B3LYP-D4/C-PCM predicts that the first intermediate of Si-N bond cleavage by H3PO4 in the silicon nitride cluster model SiF3-NHSiH3 in water (6 further explicit waters, etchant at 1 mol/L, associative path; at this point: adduct) has a Si-N distance (bond to the leaving group) of 1.722 Å, a Si-O distance (new bond) of 1.677 Å and an angle between the new bond and the bond to the leaving group of 120 degrees.
HSE06 predicts that interstitial H near the interface of HfO2/SiO2 on Si0.5Ge0.5(001) strained to Si (0.6 Å into the amorphous SiO2 from interface 1, the upper (001) face of Si0.5Ge0.5 against SiO2, bonded to 1 Ge + 1 Si at charge +1, bonded to 1 Si at charge -1) (remark: one site in one model; its rebonding leaves an atom further out short of a bond; its depth differs with its charge; this method missed its lab check; includes rebonding) has a vertical level above valence band of Si0.5Ge0.5 (charge +1 to 0) of 0.82 eV, a relaxation energy after the vertical transition (charge +1 to 0) of 0.55 eV and a mass-weighted displacement ΔQ between the charge states (+1/0) of 10.9 amu^½ Å.
r²SCAN gives phosphorus at the silicon position adjacent to carbon at the nitrogen position (P_Si–C_N) in Si2N2O in #36 (most stable configuration of each charge state) (remark: not checked against measurements) a relaxation volume (charge 0) of -0.8 Å³, a slope of the formation energy with tensile biaxial strain in the (001) plane (charge 0) of 31 meV/% and a slope of the formation energy with tensile strain under uniaxial stress along [100] (charge 0) of 26 meV/%.
HSE06 ΔSCF on r²SCAN+rVV10 geometries gives an O atom (in C5HF6O2; bonded to C) of reacted hexafluoroacetylacetone (enol) (split into C5HF6O2 (on Zn) and H (on O)) on hydroxylated wurtzite ZnO(10-10) (OH_t 3.0 nm⁻², OH_br 3.0 nm⁻², H2O 3.0 nm⁻²) (adsorbed at an areal density of 0.75/nm²) (remark: not checked against measurements; other products may be lower) a core-level O 1s binding-energy shift (relative to O bonded to C in gaseous Hhfac) of -2.31 eV.
LAK on r²SCAN geometries gives an In atom (bonded to 4 O at 2.04 to 2.15 Å) in amorphous oxide with a metal composition of In:Ga:Zn = 2:1:2 (defect-free quenched configuration #7) (remark: such values missed their lab check, which had only other elements; a learned potential made the glass) a quadrupole coupling C_Q of ¹¹⁵In of 256 MHz.
B3LYP-D4/C-PCM predicts that the 2nd intermediate of water cleaving the Si–O bond of Si(OSiH3)F2–OSiH3 (cluster model, SiO2) in aqueous solution (4 further explicit waters, in pure water, associative path; at this point: adduct) has a Si-O distance (bond to the leaving group) of 1.661 Å.
r²SCAN+rVV10 predicts that a gain peak (mostly the symmetric C-H stretch of CH3 bonded to N) in the infrared difference spectrum (after less before, reacting groups only, field normal to the surface, 20 cm-1 line width) of the step O-Mo(NMe2)3* → O-MoH(NMe2)2* + MeN=CH2 (earlier: Mo(NMe2)4 binds at O-H and loses NMe2 as HNMe2) on α-cristobalite SiO2(101) surface with 4.9 single silanol groups per nm² (in-plane cell area of 1.6 nm²) (remark: such values missed their lab check in r2SCAN+rVV10; the product may have lower forms) has a harmonic wavenumber of 2982 cm-1.
LAK on r²SCAN geometries gives a Ga atom (bonded to 4 O at 1.82 to 1.87 Å) (the lower in coupling of 2 such) in non-crystalline Ga-Zn oxide of metal composition Ga:Zn = 5:1 (defect-free quenched configuration #8) (remark: such values missed their lab check; a learned potential made the glass) a quadrupole coupling C_Q of ⁷¹Ga of -12.8 MHz.
HSE06-D3(BJ)//r²SCAN+rVV10 gives the reaction Hf* + 4 Cl* + 3 iPrOH(g) → Hf vacancy + HfCl(OiPr)3(g) + 3 HCl(g) at a top Hf atom (originally bonded to 4 O and 3 Cl) on chlorinated (-111)-oriented slab of monoclinic HfO2 with 9.2 × 10¹⁴ chlorine atoms per cm² (surface area of 1.31 nm² per cell) (remark: r2SCAN+rVV10 missed its lab check on which materials etch; includes the strain of a crowded layer; may include a rearrangement of the surface) an overall reaction energy per atom removed of 2.43 eV.
r²SCAN+rVV10 with HSE06 band edges gives interstitial Ru in GaAlSb2 in P-4m2 (an ordered alloy) (remark: a lower state may be missing; a charge may not be stable) a highest stable charge of 2 e.
HISS + one-dimensional multiphonon theory with HSE06 coupling predicts that an iron interstitial defect adjacent to substitutional gallium (Fe_i–Ga_Si) in Si-I (spin magnetic moments of 4 and 3 μB in charge states +1 and 0, respectively) (remark: the carrier changes its orbital on the way; from an extrapolated curve; other routes probably dominate; such values missed their lab check badly, and real capture can be far faster) has a direct multiphonon capture cross-section at 300 K (hole capture at charge 0) of 3.4e-19 cm².
r²SCAN predicts that an O atom (bonded to 3 Ga; 2.73 Å from the defect) at an O vacancy holding two H (charge +2; as one H on metal and a hydroxyl; the missing O was bonded to 1 In and 2 Ga; nearest metals Ga at 1.8 Å, Ga at 1.9 Å, In at 2.3 Å, Ga at 3.1 Å and Ga at 3.3 Å) in non-crystalline In-Ga oxide of metal composition In:Ga = 1:5 (remark: such values missed their lab check; a learned potential made the glass) has a quadrupole coupling C_Q of ¹⁷O of 4.57 MHz and a field-gradient asymmetry η of 0.47.
r²SCAN+rVV10 predicts that the band of the Hf-S stretch of S bonded to Ge and Hf (mixed with the Ge-S stretch of S bonded to Ge and Hf; one mode per cell) at the reacting site after the step S-H* + HfCl4 → S-HfCl3* + HCl on Ge(100)-(2×1) surface made up of H–Ge–Ge–SH dimers with all SH groups on one side of the row (in-plane cell area of 1.3 nm²) (remark: the product may have lower forms) has a harmonic wavenumber of 361 cm-1 and a harmonic wavenumber with D in place of H of 359 cm-1.
PBEsol gives the band of the bend of NH bonded to two Si (the higher in wavenumber of 2 such; 3 modes per cell) at the reacting site before the step N-H* + HfBr4 → N-HfBr3* + HBr on β-Si3N4(0001) with 6.0 NH2 and 6.0 NH per nm² (1.5 nm² cell) (remark: not checked against measurements; rough, from few k-points) an infrared intensity (per cell, summed over both in-plane directions) of 670 km/mol.
r²SCAN on r²SCAN+rVV10 geometries gives a surface Mo atom (bonded to 2 O and 10 Mo, and to O of the adsorbate; 1.1 Å below the adsorbate-free surface's top heavy atom) beside reacted BuPO3H2 (split into C4H10O3P (on Mo) and H (on O)) on Mo(110)-(2×1) with 0.5 ML of O in threefold hollow sites (adsorbed at an areal density of 0.55/nm²) (remark: other products may be lower) a Bader charge of Mo (ground state) of 0.79 e and a Bader charge of Mo (with the core hole, counting its charge) of 0.33 e.
r²SCAN+rVV10 predicts that orthorhombic antipolar Hf0.25Zr0.75O2 (space group No. 61, Pbca) containing aluminum on 12.5% of its cation sites and charge-balancing oxygen vacancies on 3.12% of its O sites (fully relaxed Zr21Hf7Al4O62 supercell, one special quasi-random structure) has an effective coordination number of O of 3.3 and a mean bond length of O of 2.101 Å.